Within r²SCAN, Ru at the Σ11 (113)[1-10] symmetric tilt grain boundary in fcc Cu (1.18 solute atoms per nm²) (remark: this method missed its lab check; the solute's site lies off the boundary plane) is found to have a minimum segregation energy over all sites, relative to the most stable bulk Cu site (negative if bound) of 0.00 eV.